Within r2SCAN meta-GGA, SrNiIr (space group Imma) is found to have a V/N of 17.8 A^3/atom.